First-principles data

With ωB97X-D3(BJ), we obtain for the gas-phase ligand exchange RhCl3 + Si(CH3)3(N(CH3)2) → Rh(N(CH3)2)Cl2 + SiCl(CH3)3 (remark: a ground state's spin is unsure) a d(Rh–N) of the new bond in the first product of 1.86 Å, a Mayer bond index for the Rh-N bond formed in the first product of 1.03 and a Hirshfeld stockholder charge on the first product's rhodium atom of 0.41 e.